Ga₆Ir₄La [P6̄m2]; r2SCAN; resistivity times mean free path along worst axis 27.4 ×10⁻¹⁶ Ω m²
Zn₅Cu₄Zr₂ [Fmmm]; r2SCAN; resistivity times mean free path along worst axis 45.1 ×10⁻¹⁶ Ω m²